{"compound": "tetragonal CoPdPt4(110)", "space_group": "P4/mmm", "system": "5.8 Å slab", "method": "r²SCAN", "N(E) within ~0.2 eV of EF [states/eV per atom]": 1.208, "electron spin polarization in an energy window around EF [%]": -26.12, "maximum atom-resolved spin moment [μ_B]": 2.310}
{"compound": "tetragonal IrLaOSb(100)", "space_group": "P4/nmm", "system": "6.3 Å slab", "method": "HSEsol+SOC", "N(E) within ~0.2 eV of EF [states/eV per atom]": 0.300}